Calculated properties

At the CCSD(T)//ωB97X-D3(BJ) level, the gas-phase dissociative ionization e⁻ + GaH3(PMe3) → GaH3 + PMe3⁺ + 2 e⁻ (remark: not checked against measurements) shows a thermochemical threshold energy at 0 K of 8.85 eV.
At the ωB97M-V//ωB97X-D3(BJ) level, dissociative electron attachment to gas-phase TaH₂Cl₃ yielding H⁻ and TaHCl₃ (remark: not checked against measurements) shows a thermochemical threshold energy at 0 K of 1.72 eV.
According to CCSD(T)//ωB97X-D3(BJ), the gas-phase ion-pair formation e⁻ + 1,4-C6H4F2 → C6H4F⁺ (SMILES Fc1cc[c]cc1) + F⁻ + e⁻ (parent molecule: 1,4-difluorobenzene) (remark: not checked against measurements) has a thermochemical threshold energy at 0 K of 10.65 eV.
According to PBE0-D3(BJ)//ωB97X-D3(BJ), e + CoOF → O + CoF+ + 2e (dissociative ionization, gas phase) (remark: not checked against measurements) has a thermochemical threshold energy at 0 K of 13.01 eV.
At the PBE0-D3(BJ)//ωB97X-D3(BJ) level, the gas-phase dissociative ionization e⁻ + SiH3(SiMe3) → SiH3⁺ + SiMe3 + 2 e⁻ (remark: not checked against measurements) shows a thermochemical threshold energy at 0 K of 11.47 eV.
At the PBE0-D3(BJ)//ωB97X-D3(BJ) level, the gas-phase DEA channel AgCl(NH₃) + e⁻ → AgCl⁻ + NH₃ (remark: not checked against measurements) shows a thermochemical threshold energy at 0 K of -0.29 eV.
According to r2SCAN-D4//ωB97X-D3(BJ), the OH⁻ + VO₂ fragmentation channel in DEA to gaseous VO₂(OH) (remark: not checked against measurements) has a thermochemical threshold energy at 0 K of 3.12 eV.
According to B2GP-PLYP-D3(BJ)//ωB97X-D3(BJ), the gas-phase reaction e + GeHF₃ → GeF₃ + H⁺ + 2e (remark: not checked against measurements) has a thermochemical threshold energy at 0 K of 17.16 eV.